DFT results

Formula  System  Theory  Remark  l = 0 component of the spin population in the atom's PAW augmentation sphere [electrons]  p-orbital spin population in the atom's PAW sphere [electrons]
reduced-density amorphous InGaZnO4 (ρ = 4.75 g cm⁻³)  O atom (neighbours Zn at 1.79 Å (which has 3 O), Ga at 1.87 Å (4 O), In at 2.39 Å (6 O); 3.52 Å from the defect) at an O vacancy (charge +1; the missing O was bonded to 1 In, 1 Ga and 2 Zn; nearest metals Zn at 2.1 Å, Ga at 2.2 Å, In at 2.4 Å, Zn at 2.9 Å and Zn at 2.9 Å)  HSE06 on r²SCAN geometries  a learned potential made the glass; this form is never the stable one in HSE06  0.003  0.037